Computed values

r2SCAN+rVV10 gives P21/c SrBiO3(10-1) on P21/c As2Se3(010) an ideal work of separation of 0.540 J m⁻², a shortest interfacial contact distance of 1.73 Å and an interfacial dipole shift of -0.978 eV.

r2SCAN+rVV10 predicts that NiS(10-11) (R3m) on top of Bi(01-12) (R-3m) has an ideal work of separation of 0.486 J m⁻², a shortest interfacial contact distance of 2.70 Å and a work function difference (NiS minus Bi) of 1.44 eV.